Formula & Space group & Case & Theory & Remark & Result \\
\hline
amorphous Al2O3 with 7.2 F per nm² & - & surface Al atom (bonded to 4 O and F, and to N of the adsorbate; 1.7 Å below the adsorbate-free surface's top heavy atom) beside intact adsorbed aniline, coverage 0.90 per nm² & r2SCAN on r2SCAN+rVV10 geometries & one small patch, and a learned potential made the glass; the surface is metastable, as it has a lower form; a bond of the surface opens & Al Bader charge (ground state) 2.51 e; net Bader charge of the core-ionized aluminum atom, core-hole charge included 2.94 e \\
S on O's site in free-standing monolayer SnO & - & - & rev-vdW-DF2 & a lower bound, as the guest's own compounds aren't counted; not checked against measurements & formation enthalpy of the neutral defect, ΔHf(q = 0), Sn-rich, S chemical potential set by α-S -0.16 eV; formation enthalpy of the neutral defect, ΔHf(q = 0), O-rich, S chemical potential set by α-S 2.46 eV \\
Ru(dmbd)(CO)3 adsorbed on Ru/Si-terminated CsCl-type RuSi(110) & - & dmbd: 2,3-dimethylbutadiene & rev-vdW-DF2 & this method missed its lab check & energy of adsorption (negative = exothermic) -0.80 eV; formation energy referenced to solid Ru and gas-phase CH4, H2O and H2 10.40 eV \\
GeAsSe & No. 52 & Ru in an interstitial position & HSE06 & a lower state may be missing; a charge may not be stable; this method missed its lab check on levels & zero-phonon energy for electron capture at a centre of charge +1 1.42 eV; relaxation energy for electron capture in charge state +1 0.35 eV; average phonon energy ⟨ħω⟩ for electron trapping at a defect of charge +1 15 meV; classical electron capture barrier for charge state +1 0.84 eV; vertical emission energy for radiative electron capture by the +1 state 1.08 eV; emission FWHM at 300 K for electron capture in charge state +1 0.32 eV \\
monoclinic (P21/c) ZrO2 with Al on 3.12% of the cation sites, Sc on 3.12% of the cation sites and compensating vacancies on 1.56% of the O sites & - & stress-free, one quasi-random Zr30AlScO63 cell & LDA & not checked against measurements & ε∞ (mean) 5.22 \\
the aqueous cleavage of the Si-F bond of Si(OSiH3)2(OH)-F (a cluster model of fluorinated SiO2) by acid hydrolysis with H3O⁺ & - & 3 further explicit waters, etchant at 1 mol/L, associative path & LC-ωPBE-D3(BJ)/SMD//B3LYP-D4 & this method missed its lab check; probably too high, as the hydronium must stay beside the bond & free energy of the pre-reaction complex with respect to the isolated reactants at 25 °C 37.5 kJ mol⁻¹; G_rel of the 1st TS (forming Si–O bond, 25 °C, zero at separated reactants) 70.4 kJ mol⁻¹; ΔG of the adduct intermediate with respect to the separate reactants at 25 °C 65.3 kJ mol⁻¹; ΔG_TS2 (Si-F breaking + H transfer, T = 25 °C, relative to the free reactants) 92.3 kJ mol⁻¹; Gibbs energy ΔG of the post-reactive complex relative to the reactants at infinite separation (25 °C) 63.9 kJ mol⁻¹ \\
alpha-Zr & No. 194 & r2SCAN structure & LAK & - & ballistic-limit conductance per cross-sectional area, current crossing the (0001) plane 0.559 ×10¹⁵ S/m²; ballistic-limit conductance per cross-sectional area, current crossing the (10-10) plane 0.461 ×10¹⁵ S/m²; ballistic-limit conductance per cross-sectional area, current crossing the (11-20) plane 0.476 ×10¹⁵ S/m²; ballistic-limit conductance per cross-sectional area, current crossing the (10-11) plane 0.493 ×10¹⁵ S/m² \\
surface reaction SiHI_ads → SiI_ads + H_ads on NiSi(010) terminated by both Ni and Si atoms (axis convention b < a < c) & - & - & harmonic transition-state theory on r2SCAN+rVV10//rev-vdW-DF2 & the same calculation in rev-vdW-DF2 missed its lab check on barriers & log10 k_fwd (s⁻¹) at 200 °C 8.2; log10 k_fwd (s⁻¹) at 300 °C 9.1; log10 k_fwd (s⁻¹) at 400 °C 9.7; lg(k_rev/s⁻¹) at 300 °C, site-normalised, unit coverages 6.6 \\
near-interface oxygen vacancy in a-HfO2/a-InGaZn4O7 & - & 1.8 Å into the amorphous HfO2 from interface 2, total charge 0, reaction: the O vacancy + H2 → 2 H on its cations & r2SCAN & one path at one site in one model; only H's modes are counted; not checked against measurements & ZPE correction to the forward barrier (H) -0.162 eV; zero-point vibrational energy (ZPVE) correction to the forward barrier height, deuterium case -0.114 eV; change in reverse barrier height due to zero-point energy, H case -0.131 eV; ZPVE correction to the reverse reaction barrier with D -0.092 eV; ΔE_ZPE (reaction, H) -0.031 eV; ΔZPE of reaction for D -0.022 eV \\
a-InGaZnO4 (cooling rate 3 K/ps) & - & In atom (bonded to 5 O; 2.79 Å from the defect) at an O vacancy holding one H (charge +1; as H on metal; the missing O was bonded to 2 In, 1 Ga and 1 Zn; nearest metals In at 2.1 Å, Zn at 2.2 Å, Ga at 2.2 Å, In at 2.8 Å and Ga at 3.3 Å) & r2SCAN & not checked against measurements; a learned potential made the glass; includes a lasting rearrangement of the glass; without the cell's charged background, about 0.2 eV higher per unit of positive charge; with the core hole its sign may differ & initial-state In 1s core-level binding energy shift relative to the In average in the defect-free film 0.10 eV; change in the atom's initial-state In 1s binding energy on introducing the defect 0.10 eV \\
the gas-phase dissociative ionization e⁻ + MoCp(NH2) → MoCp⁺ + NH2 + 2 e⁻ & - & - & r2SCAN-D4//ωB97X-D3(BJ) & not checked against measurements & 0 K thermochemical limit for the reaction 10.02 eV \\
beta-Si3N4 & P63/m & Si on N's site next to a vacancy of N, charge +1, spin 1/2, on the N site with 3 Si at a mean 1.73 Å and the N site with 3 Si at a mean 1.74 Å, about C1 symmetry, nucleus: Si with 4 N at 1.72 to 1.73 Å, 2.9 Å from the atom with the most spin & PBEsol on HSE06 geometries & - & atomic spin population (Voronoi partitioning) 0.011 electrons \\
(111)-oriented TiN with O on every N site of the next growth layer and H attached to one of every three such O atoms & - & surface Ti atom (bonded to 3 O, and to O and 2 Cl of the adsorbate; 1.1 Å above the adsorbate-free surface's top heavy atom) beside intact adsorbed MoOCl4, coverage 1.08 per nm² & r2SCAN ΔSCF on r2SCAN+rVV10 geometries & its lab check passed, but had no case like this; an idealized termination; its calibration, in a metal, may not carry over; a bond of the surface opens; may include a change of magnetic state & Ti 2p3/2 BE (vs. EF, one-point calibration to experiment) 454.85 eV \\
lone Bi atom on a substrate-free pristine 1H-MoSe2 single layer & - & where it lands & r2SCAN+rVV10 & - & net atomic charge of Bi from Bader analysis 0.12 e; Bi magnetic moment (Hirshfeld) 2.55 μ_B; M_tot 3 μ_B; minimum Bi–Se separation 3.56 Å \\
RbAu4In6 & No. 187 & r2SCAN structure & PBEsol & - & (ρ₀λ)_a, constant mean free path 21.8 ×10⁻¹⁶ Ω m²; ρ₀λ product along c (constant mean free path approximation) 12.6 ×10⁻¹⁶ Ω m²; product of bulk resistivity and electron mean free path ρ0λ (constant λ, conductivity averaged over directions) 17.6 ×10⁻¹⁶ Ω m² \\
the gas-phase ion-pair formation e⁻ + HNMe2 → CH2NHMe⁺ + H⁻ + e⁻ & - & parent molecule: dimethylamine & PBE0-D3(BJ)//ωB97X-D3(BJ) & not checked against measurements & 0 K thermochemical limit for the reaction 9.08 eV \\
formation of SiCl* and Me-amd* from SiClN(C(CH3)(NCH3))(CH3)* on the Si-terminated (011) facet of IrSi (indexed with b < a < c) & - & Me-amd: N,N'-dimethylacetamidinate & optB88-vdW//rev-vdW-DF2 & the same calculation in rev-vdW-DF2 missed its lab check & ETS − EIS, with the adsorbed reactant as initial state 0.98 eV \\
Al(C2H5)3I* + ScI2* -> Al(C2H5)2I* + Sc(C2H5)I2* on Al/Sc-terminated Al3Sc (111) & - & - & harmonic transition-state theory on optB88-vdW//rev-vdW-DF2 & the same calculation in rev-vdW-DF2 missed its lab check on barriers; the saddle is only one stage's, and another may be higher; DFT didn't follow the whole path & log10 of the forward rate constant in site⁻¹ s⁻¹ at 200 °C and unit coverages 8.6; log10 of the forward rate constant in site⁻¹ s⁻¹ at 300 °C and unit coverages 9.3; log10 of the forward rate constant in site⁻¹ s⁻¹ at 400 °C and unit coverages 9.8 \\
bare AlN(10-10) surface & - & ordered monolayer of the thiol C12H26S (R-SH → RS* + H*, R = dodecyl, H* on a surface anion), 4.32 molecules per nm², 2 per cell & BEEF-vdW on rev-vdW-DF2 geometries & not checked against measurements & monolayer formation energy per molecule from the uncoated substrate and the vapor (negative values favorable) -3.43 eV \\
monoclinic Hf0.5Zr0.5O2 of space group P21/c doped with Y (12.5% of cation sites) and Ge (6.25% of cation sites), compensated by vacancies on 3.12% of O sites & - & stress-free, one quasi-random Hf13Zr13Y4Ge2O62 cell & r2SCAN+rVV10 & - & mean Z* of Y 3.96 e; mean Z* of Hf 5.08 e; mean Z* of Zr 5.17 e; mean Z* of Ge 4.19 e; mean Z* of O -2.54 e \\
cyclo[CH2CH2CH2CH2CH2](ads) on Co(0001) & - & - & rev-vdW-DF2 & - & longest intra-adsorbate C-C bond length 1.55 Å \\
reaction Mo(acac)2* + O* → Mo(acac)* + CH3C(O)2CHC(CH3)O* on Mo(321) & - & acac: acetylacetonate & r2SCAN+rVV10//rev-vdW-DF2 & the same calculation in rev-vdW-DF2 missed its lab check; a much lower path may exist; only an estimate, as no saddle converged & activation energy relative to the separately adsorbed reactants 2.45 eV \\
gaseous tris(dimethylamido)(isopropyl)tin (Sn(iPr)(NMe2)3) & - & C atom (bonded to H, 2 C and Sn), isolated molecule & r2SCAN+rVV10 & - & C–H bond length 1.09 Å; C–C bond length 1.53 Å; C–Sn bond length 2.17 Å \\
subsurface O migration toward the (100) surface of Cu & - & 1.7 O atoms/nm², from its most stable site up to 2.15 Å deep to that on the surface & BEEF-vdW on rescaled rev-vdW-DF2 geometries & - & overall electronic energy barrier (w/o ZPVE) 0.02 eV \\